First-principles data

## ZrAuGa [P-6m2], (11-20) surface, 8.7 Å film
PET-MAD-S 1.6 (machine-learned potential) results
surface energy per unit area: 1.80 J m-2

## Sc3InAl2N6 [P-3m1, no. 164], neutral point defect In_Al, 48-atom supercell, referenced to the pure elements
r²SCAN results
defect formation enthalpy ΔHf: 3.36 eV

## Pb4SnTe5 [I4/mmm], (110) surface, 9.6 Å film
r²SCAN results
CBM depth below vacuum: 3.64 eV

## Ca5Sb3 [P63/mcm], Pb substituting for Sb, 1 in 12
HSE results
substitution energy E_sub: 1.16 eV

## ordered HgS0.5Te0.5 [I-42d, no. 122], (110) facet, 4.4 Å slab
N12-SX results
CBM depth below vacuum: 3.49 eV

## Zn3GaAlN4 [Cc, no. 9], neutral point defect V_N (site 1 of 4), 36-atom supercell, referenced to the pure elements
r²SCAN results
defect formation enthalpy ΔHf: 2.72 eV

## Nb5S2 [P-1, no. 2], neutral point defect C_i, 28-site supercell, μ_S at the S-rich limit
MACE-MPA-0 (machine-learned potential) results
defect formation enthalpy ΔHf: -0.61 eV

## CaPtSi [P213]
r²SCAN results
volume: 21.3 Å3/atom

## Ga6NP5 [P3m1], neutral Ga vacancy (site 3 of 6), 48-atom cell
DFT-LDA results
remark: doubtful: the moment doesn't fit the electron count, so bands are partly filled on this k-mesh
calculated E_LUMO − E_HOMO: 0.000 eV

## U3Ga5 [Cmmm]
HSE results
E_form: -0.20 eV atom⁻¹

## zirconium(IV) nitride (Zr3N4) [R-3m, no. 166], (11-20) facet, 6.8 Å slab
r²SCAN results
ionisation energy: 3.88 eV

## Ti3TaGe2Si6 [C222, no. 21], neutral point defect Si_Ge, 24-atom host supercell
HSE results
density of states within about 0.4 eV of the Fermi energy: 0.212 states/eV per atom

## Li2PdTeO6 [R3], neutral Te-on-Pd antisite, 40-atom cell
r²SCANh results
calculated largest spacing between adjacent energy levels near the Fermi level: 1.995 eV
calculated E_LUMO − E_HOMO: 1.995 eV

## PbSnPo2 [R-3m], (11-20) surface, 9.2 Å film
HSE results
calculated minimum direct energy gap: 0.827 eV

## scandium(III) telluride (Sc2Te3) [R-3, no. 148]
r²SCAN results
hole effective mass (harmonic mean over directions): 0.219 m_e
Hill shear modulus: 26.61 GPa
polycrystalline Young's modulus (Hill): 65.19 GPa
elastic stiffness constant C11: 74.40 GPa
elastic stiffness constant C12: 20.80 GPa
elastic stiffness constant C13: 23.86 GPa

## MgNiO3 [R-3], (0001) surface, 9.0 Å film
rVV10 results
calculated band gap Eg: 1.34 eV